Simulation summary

LaYLu2O6 (P4/mmm) | DFT-r2SCAN | volume per atom: 14.9 Å^3/atom